{"formula": "Si(100)-(2×1), with one H on each dimer atom, then modified (H replaced by F: 6.8 per nm²)", "case": "recoil ejection of F from the surface, kick along the outward normal to the F atom, which has 1 F-Si bond to the surface and is outermost, 1.18 nm² cell at 0 K, one trajectory after a recoil of 6.914 eV", "xc": "r2SCAN molecular dynamics", "E_kin,⊥ of the F atom at 6.73 fs [eV]": 5.22, "E_kin,⊥ of the F atom at 14.88 fs [eV]": 3.24, "E_kin,⊥ of the F atom at 25.39 fs [eV]": 1.84, "E_kin,⊥ of the F atom at 36.53 fs [eV]": 1.18, "E_kin,⊥ of the F atom at 53.04 fs [eV]": 0.78, "E_kin,⊥ of the F atom at 72.19 fs [eV]": 0.59}
{"formula": "thermal ALD of Ru on Ru(0001) from Ru(Me-amd)2(CO)2, then O3", "case": "doses: 10 Pa for 2 s then 100 Pa for 10 s, with 5 s purges, Me-amd: N,N'-dimethylacetamidinate", "xc": "a mean-field microkinetic model on RPBE//rev-vdW-DF2 (worse than guessing on published processes)", "remark": "this model missed its lab check; the model has no sink for the precursor's carbon, so any that stays limits growth; etching; that may be false, as this functional puts deposition too far uphill; etching may be this functional's error", "net areal density of Ru atoms added per cycle at 400 °C [atoms/nm²]": -1.1}
{"formula": "intermetallic Ni₅Al₃", "sg": "#65", "case": "Al–vacancy pair on the Ni sublattice, with the a axis shorter than b", "xc": "r2SCAN", "remark": "this method missed its lab check on diffusion in compounds; a lower path may exist", "E_m (∥ a) [eV]": 2.36, "sum of defect formation energy and migration barrier along a, stoichiometric crystal at 300 °C [eV]": 3.80, "E_m (∥ a) from the lowest metastable minimum on the path [eV]": 2.22, "migration barrier along b [eV]": 2.36, "b-axis diffusion activation energy, E_f + E_m, stoichiometric crystal at 300 °C [eV]": 3.80, "migration energy along b, referenced to the lowest-energy metastable state on the migration path [eV]": 2.22}
{"formula": "gaseous HI", "case": "name: hydrogen iodide", "xc": "ωB97X-D3(BJ)", "vibrational zero-point energy [eV]": 0.148, "vibrational wavenumber in the harmonic approximation [cm-1]": 2390}
{"formula": "O interstitial in amorphous In-Ga-Zn-O (In:Ga:Zn = 1:3:6)", "case": "at a site where it rests at charge 0 as a peroxide ion, with O bonded to Ga at 1.94 Å, Ga at 1.97 Å, Zn at 2.35 Å, and O bonded to Zn at 2.06 Å, Zn at 2.32 Å, Zn at 2.49 Å", "xc": "HSE06", "remark": "a learned potential made the glass; not checked against measurements, and a related check on crystals missed; a single hole may be bound too weakly; one site in one model; a lower form of another sort isn't counted", "(0/-) charge transition level below the CBM [eV]": 0.98, "(-/2-) charge transition level below the CBM [eV]": 1.87, "(0/-) charge transition level above the VBM [eV]": 1.38, "(-/2-) charge transition level above the VBM [eV]": 0.49}
{"formula": "ligand substitution [Sc(H₂O)₇]³⁺ + C₅H₇O₂⁻ → [Sc(C₅H₇O₂)(H₂O)₅]²⁺ + 2 H₂O in water", "case": "ligand, in any protonation state: acetylacetonate", "xc": "ωB97M-V/SMD//B3LYP-D4 with no outer waters", "remark": "this method missed its lab check; the method's mean absolute error on like measurements is 8.1 log units", "log K for binding at 25 °C": 21.3, "standard Gibbs free energy change for the reaction at 25 °C [kJ/mol]": -121.8}
{"formula": "reaction COOH* → CO* + OH* on Mo/Si-terminated tetragonal MoSi2(110)", "xc": "r2SCAN+rVV10//rev-vdW-DF2", "remark": "not checked against measurements", "ΔE_r (each adsorbed species calculated separately) [eV]": -1.32}
{"formula": "4H-silicon carbide", "case": "Co incorporated on the C sublattice (CoC), 4H polytype, quasi-cubic (k) C site, charge +1, Co relaxed off the site, like an interstitial beside a vacancy, no free-carrier scattering, 1e20 defects/cm³, averaged over directions", "xc": "r2SCAN + T-matrix and Boltzmann transport", "remark": "this method missed its lab check on dopants that give free carriers; the defect's scattering is probably a little low", "decrease in the lattice contribution to the thermal conductivity at room temperature [%]": 69, "increase in thermal resistivity at room temperature [m K/kW]": 5.1}
{"formula": "reaction [GeF(OH)₄]⁻ + HF ⇌ [GeF₂(OH)₃]⁻ + H₂O in aqueous solution", "xc": "ωB97M-V/C-PCM//B3LYP-D4 with no outer waters", "remark": "not checked against measurements, and ωB97M-V/SMD's mean absolute error on binding constants is 8.1 log units", "log10 equilibrium constant (25 °C)": 10.3}
{"formula": "β-gallium oxide", "case": "Ag incorporated on the Ga sublattice (AgGa), on the Ga site with 6 O neighbours at a mean 2.00 Å, net spin 1 μB at charge -1 and 0 μB at charge -2", "xc": "r2SCAN", "remark": "such energies were too low in their lab check", "vertical photoionization energy for electron emission from charge state -2 [eV]": 1.48}
{"formula": "ferroelectric lithium tantalate", "sg": "#161", "case": "Ru incorporated on the Li sublattice (RuLi)", "xc": "r2SCAN with HSE06 band edges", "remark": "less sure for a partly filled d or f shell; an unsure finite-size correction; the carriers may be the host's own; a charge may not be stable; the host's gap is unsure", "(5+/4+) charge transition level above the VBM [eV]": 0.57, "(5+/4+) charge transition level below the CBM [eV]": 4.87}
{"formula": "bare m-HfO₂(-111)", "case": "reaction SiMe3(NMe2) → SiMe3* + NMe2* (dissociative adsorption), 1.31 nm² cell", "xc": "HSE06-D3(BJ)//r2SCAN+rVV10", "remark": "not checked against measurements", "pre-reaction adsorption energy, negative when bound [eV]": -1.48, "ΔE_rxn from the separated reactants to the product [eV]": -1.64, "ΔE_rxn from the separated reactants to the product, at the most favourable site found [eV]": -2.07}
{"formula": "an isolated pair of neutral H and Co atoms", "case": "lowest electronic state found", "xc": "scalar-relativistic r2SCAN", "energy spacing of the two most stable electronic configurations identified at an interatomic distance of 0.05 Å [eV]": 0.37, "energy spacing of the two most stable electronic configurations identified at an interatomic distance of 0.07 Å [eV]": 0.19, "energy spacing of the two most stable electronic configurations identified at an interatomic distance of 0.3 Å [eV]": 0.13, "energy spacing of the two most stable electronic configurations identified at an interatomic distance of 0.35 Å [eV]": 0.03, "energy spacing of the two most stable electronic configurations identified at an interatomic distance of 0.4 Å [eV]": 0.06, "energy spacing of the two most stable electronic configurations identified at an interatomic distance of 0.45 Å [eV]": 0.15}
{"formula": "Mg/Ta co-substituted rutile TiO₂ (2 Mg and 4 Ta per 12 f.u., each replacing one Ti)", "case": "lowest arrangement found, stress-free, space group Cmmm, the ideal rutile cell's axes a ≤ b", "xc": "LDA", "remark": "not checked against measurements", "a [Å]": 4.613, "b lattice parameter [Å]": 4.613, "c-axis lattice constant [Å]": 2.993, "volume per formula unit [Å^3]": 31.85, "largest deviation of α, β or γ from 90° [deg]": 0.1}
{"formula": "beta-silicon nitride", "case": "Li at an interstitial site (Liᵢ), charge +1", "xc": "PBEsol", "separation between the lithium atom and each of its 6 nearest nitrogen atoms [Å]": 2.45}
{"formula": "aniline adsorbed on TiN(111), with a full layer of NH in the places of the next N", "case": "coverage 1.08 per nm², intact", "xc": "r2SCAN+rVV10", "remark": "an idealized termination", "surface deformation energy [eV]": 0.04, "molecular deformation energy on adsorption [eV]": 0.00, "E_int between the deformed adsorbate and surface [eV]": -0.64, "nonlocal dispersion contribution to the adsorption energy [eV]": -0.41}
{"formula": "amorphous SiO₂ with 4.1×10¹⁴ OH/cm²", "case": "reaction O-H* + HfCpCl3 → O-HfCl3* + CpH (HfCpCl3 = trichloro(cyclopentadienyl)hafnium) at a full inhibitor layer of acetic acid (bound by AcOH + OH* → C2H3O2* + H2O; 3.4 per nm²), less one molecule per cell,, 1.45 nm² cell", "xc": "r2SCAN+rVV10", "remark": "one patch of a glass that a learned potential made; the slab has a lower form", "Bader charge of the reacting O atom at the transition state [e]": -1.49, "Bader charge of the reacting H atom at the transition state [e]": 0.46, "Bader charge of the reacting Hf atom at the transition state [e]": 2.55, "Bader charge of the reacting C atom at the transition state [e]": -0.20}
{"formula": "the reaction HCOOH* → CHOH* + O* on Mo(110) precovered with 7.1 F per nm²", "case": "1.12 nm² cell", "xc": "rev-vdW-DF2", "remark": "the barrier may be too high, as the path starts above the reactants' lowest state; the layer rearranges into a higher form than its reference, and a lower one may exist", "breaking O-C bond distance at the TS [Å]": 1.61, "magnitude of the imaginary vibrational wavenumber at the saddle point, slab kept rigid [cm-1]": 53, "net adsorbate charge at the transition state from Bader analysis [e]": -0.80, "ZPVE correction to the forward barrier height [eV]": -0.02}
{"formula": "reaction SiHF₂-SiH₃ + H2O (Si-Si cleavage, aqueous, Si cluster model)", "case": "3 further explicit waters, in pure water, associative path", "xc": "LC-ωPBE-D3(BJ)/SMD//B3LYP-D4", "remark": "this method missed its lab check; the change with temperature is unreliable", "log₁₀(k_TST/s⁻¹) per bond (pure H₂O, 80 °C)": -2.7, "log₁₀(k_TST/s⁻¹) per bond (pure H₂O, 160 °C)": -1.3}
{"formula": "amorphous In-Ga-O with In:Ga = 1:1", "case": "Ga atom (bonded to 4 O at 1.84 to 1.90 Å), defect-free, quenched sample 4", "xc": "HSE06 on r2SCAN geometries", "remark": "such values missed their lab check; a learned potential made the glass; the sign means little, as η is near 1", "⁷¹Ga C_Q [MHz]": 7.1}
{"formula": "amorphous Ga-Zn-O with Ga:Zn = 2:1", "case": "Ga atom (neighbours O at 1.83, 1.84, 1.86 and 1.88 Å; nearest metal Zn at 3.03 Å; 4.47 Å from the defect) at an O vacancy (charge +1; the missing O was bonded to 2 Ga and 1 Zn; nearest metals Ga at 1.6 Å, Zn at 2.0 Å, Ga at 2.5 Å, Zn at 2.9 Å and Ga at 3.1 Å)", "xc": "HSE06 on r2SCAN geometries", "remark": "not checked against measurements; a learned potential made the glass; this method's Ga and In couplings were 30 to 70% too small in two measured radicals; the isotropic part lacks core polarization; this form is never the stable one in HSE06", "isotropic hyperfine parameter for ⁶⁹Ga [MHz]": 80.0, "⁶⁹Ga principal HFCC (smallest in magnitude) [MHz]": 77.0, "gallium-69 principal hyperfine parameter A of intermediate magnitude [MHz]": 77.0, "principal ⁶⁹Ga hyperfine coupling constant of largest magnitude [MHz]": 86.0}
{"formula": "wurtzite AlN with Ca on 4.17% of the cation sites and Si on 4.17% of the cation sites", "case": "stress-free, one quasi-random Al44Ca2Si2N48 cell", "xc": "HSE06", "remark": "this method missed its lab check", "calculated VBM–CBM gap (counting any defect levels) [eV]": 5.0}
{"formula": "Mo₂C (dimolybdenum carbide)", "sg": "#60", "case": "r2SCAN structure, axes a < c < b", "xc": "r2SCAN+SOC", "mean Fermi velocity v_F [×10⁵ m/s]": 4.54}
{"formula": "SiMe3Cl adsorbed on hydroxylated wurtzite ZnO(10-10), with 3.0 terminal OH, 3.0 bridging OH and 3.0 H2O per nm²", "case": "coverage 0.75 per nm², reacted: split into SiC3H10O (with OH from the surface, unbound) and Cl (on Zn), 1 Si-Cl bond opened", "xc": "rev-vdW-DF2//r2SCAN+rVV10", "remark": "not checked against measurements; other products may be lower", "energy of reactive adsorption from the gas phase, negative for exothermic adsorption [eV]": -1.19}
{"formula": "Cl atom elimination from MoF₃Cl₂ upon gas-phase electron capture to leave the MoF₃Cl⁻ anion", "xc": "B2GP-PLYP-D3(BJ)//ωB97X-D3(BJ)", "remark": "not checked against measurements", "thermodynamic energy threshold E_thr at 0 K [eV]": 0.08}
{"formula": "gaseous GeCp2", "xc": "PBE0-D3(BJ)", "shortest centre–ligand Ge–C bond length [Å]": 2.344, "longest Ge–C distance from central atom to ligand [Å]": 2.733, "IAO charge on the central Ge [e]": 0.59, "q(Ge) of the central atom from Bader analysis [e]": 0.90}
{"formula": "amorphous WO₃ with 4.1 OH/nm² (model of the native oxide on W)", "case": "reaction Ru(C6H6)(chd) → C12H13Ru* + H* (by C-H scission; Ru(C6H6)(chd) = (benzene)(1,3-cyclohexadiene)ruthenium), 1.46 nm² cell", "xc": "rev-vdW-DF2//r2SCAN+rVV10", "remark": "r2SCAN+rVV10 missed its lab check on barriers; a lower path may exist; one patch of a glass that a learned potential made", "reaction barrier from the adsorbed state [eV]": 1.56, "transition-state energy referenced to the reactants at infinite separation [eV]": 0.69}
{"formula": "amorphous InGaZnO4", "case": "O atom (bonded to 1 In, 1 Ga and 2 Zn; 3.80 Å from the defect) at interstitial H (charge +1; as a hydroxyl; nearest metals Zn at 2.3 Å, In at 2.5 Å, Zn at 2.6 Å, Ga at 2.6 Å and Zn at 2.8 Å)", "xc": "HSE06 on r2SCAN geometries", "remark": "such values missed their lab check; a learned potential made the glass", "¹⁷O QCC (C_Q) [MHz]": 1.43}
{"formula": "aqueous conversion of [B(HO2)(OH)3]⁻ (tetrahedral, singlet, ligand bound by 1 O, protonated at O) to [B(O2)(OH)2]⁻ (tetrahedral, singlet, ligand bound by 2 O)", "case": "balanced by liquid water; ligand, in any protonation state: peroxide", "xc": "r2SCAN-D4/SMD//B3LYP-D4 with no outer waters", "remark": "not checked against measurements", "standard Gibbs energy change at 25 °C [kJ/mol]": 14.8}
{"formula": "MFM capacitor at 0 V (ferroelectric: tetragonal P4mm PbTiO₃ (001), both electrodes: Pt (001))", "case": "25 cation planes thick, ending in TiO2, fcc Pt strained to fit the film, abrupt single-domain model", "xc": "PBEsol with a finer k-mesh on r2SCAN+rVV10 geometries", "remark": "the same calculation in HSE06 missed its lab check; a band edge may be pinned at the Fermi level", "electron injection barrier at the electrode from which the polarization points away [eV]": 0.72, "electron injection barrier at the electrode to which the polarization points [eV]": 0.26, "p-type SBH (polarization away from the interface) [eV]": 0.97, "φ_Bp at the interface where P points from the film into the electrode [eV]": 1.43}
{"formula": "Ge(100)-(2×1) with the dangling bond of each dimer atom saturated by H", "case": "band of the skeletal bend at N bonded to two C and Hf (mixed with the skeletal bend at Hf bonded to Ge and three N; the 2nd highest in wavenumber of 3 such; one mode per cell) at the reacting site after the step Ge-H* + Hf(NEtMe)4 → Ge-Hf(NEtMe)3* + HNEtMe, 1.3 nm² cell", "xc": "rev-vdW-DF2", "remark": "the product may have lower forms", "harmonic normal-mode frequency [cm-1]": 415}
{"formula": "the fifth transition state in the aqueous cleavage of the Ge-O bond of GeF3-OGe(OH)3 (a cluster model of GeO2) by HCl", "case": "3 further explicit waters, etchant at 1 mol/L, its parts already together, associative path; at this point: Ge-O breaks", "xc": "B3LYP-D4/C-PCM", "r(Ge–O_leaving) [Å]": 2.882, "imaginary frequency magnitude [cm-1]": 61}